Calculated properties

crystal  space group  system  theory  remark  result
Ta3Ag  Pm-3n  -  DFT (PBEsol)  without LO-TO splitting  highest zone-center phonon frequency 220 cm-1
Ba2Te2SeS  P1  +1.2% equibiaxial strain in (001)  MS0  -  volume 38 Å³/atom
Nb2Rh  I4/mcm  -  r2SCAN+D3(BJ)-ATM  -  formation energy -0.3 eV/atom
Sc4HfZrIn2  I4/mmm  -  HSE12s  -  bulk modulus 77 GPa